Simulation summary

- substitutional Ru on Si sites at the Σ11 (113)[11̄0] symmetric tilt grain boundary of fluorite-type NiSi₂, one solute atom per 0.72 nm²: RPBE (remark: not checked against measurements) energy change on moving the solute from a substitutional site in bulk NiSi₂ to the most stable segregation site -0.79 eV